At the DFT-HSE06 level, a Mg substitutional on Hf next to a missing O atom in m-hafnium oxide (charge -1, spin 1/2, on the O site with 3 Hf at a mean 2.08 Å, about C1 symmetry, nucleus: O with 2 Hf at 1.99 to 2.01 Å and 1 Mg at 2.11 Å, 3.63 Å from the atom with the most spin) shows an isotropic ¹⁷O hyperfine coupling a of -12.5 MHz, an axial ¹⁷O hyperfine coupling b (A∥ = a + 2b) of -2.14 MHz, a quadrupole coupling eQVzz/h of ¹⁷O of 1.04 MHz, a field-gradient asymmetry η of 0.28, a net spin on the atom (in its Voronoi cell) of 0.031 electrons and a net s spin on the atom (in its PAW sphere) of 0.001 electrons. At the r2SCAN on HSE06 geometries level, a C substitutional on O in tetragonal rutile tin dioxide (charge -1, spin 1/2, about C2v symmetry, nucleus: Sn with 5 O at 2.06 to 2.12 Å and 1 C at 2.08 Å, 2.08 Å from the atom with the most spin, mean of 3 alike) (remark: the isotropic part lacks core polarization) shows an isotropic ¹¹⁹Sn hyperfine coupling a of 735 MHz and an axial ¹¹⁹Sn hyperfine coupling b (A∥ = a + 2b) of -13.5 MHz. At the ωB97M-V//ωB97X-D3(BJ) level, the gas-phase dissociation SbH2(SiMe3) → SbH2 + SiMe3 (remark: not checked against measurements) shows a bond dissociation energy at 0 K of 2.65 eV. According to ωB97M-V//ωB97X-D3(BJ), gaseous Se(SiH3) (name: (silyl)selenium) (remark: not checked against measurements) has a vertical ionization energy of 9.30 eV, an adiabatic ionization energy of 9.09 eV, a vertical electron affinity of 2.41 eV, an adiabatic electron affinity of 2.59 eV and an anion vertical detachment energy of 2.76 eV.